Simulation summary

| crystal | symmetry | case | method | result |
|---|---|---|---|---|
| Sn3GeS8 | C2 | - | DFT-PBEsol | formation energy from the elements -0.33 eV atom⁻¹ |
| In2B5Sb7 | R3m, no. 160 | - | DFT-PBEsol | average DOS within approximately ±0.4 eV of the Fermi level 0.209 states/eV per atom |
| ReHfSi | P-62m, no. 189 | - | DFT-PBEsol | 300 K lattice-scattering resistivity in the basal plane 75.29 micro-ohm cm; phonon contribution to the c-axis resistivity at 300 K 24.55 micro-ohm cm; total EPC strength λ 0.194; electron mean free path at 300 K 8.913 nm |
| In2Al5As4Bi3 | R3m, no. 160 | +0.8% uniaxial strain along [1-100] | DFT-r2SCAN | volume per atom 28.4 Å3/atom |